Formula & System & Theory & Remark & Result \\
\hline
InGaZnO$_4$ (amorphous, low density, 5.53 g/cm³) & O atom (bonded to 1 In, 1 Ga and 1 Zn at 1.85 to 2.05 Å), undefected host, quenched structure no. 2 & HSE06 on r2SCAN geometries & such values missed their lab check; a learned potential made the glass & ¹⁷O quadrupolar coupling constant C_Q 4.77 MHz \\
amorphous SiO2 with 4.1 OH per nm² & reaction OH* + Hacac → acac* + H2O (Hacac = acetylacetone (enol)), 1.45 nm² cell & rev-vdW-DF2//r2SCAN+rVV10 & r2SCAN+rVV10 missed its lab check on barriers; a higher saddle may lie on the way; one patch of a glass that a learned potential made; the slab has a lower form & surface reaction barrier starting from the adsorbed state 1.36 eV; transition-state energy relative to the separated reactants 0.30 eV \\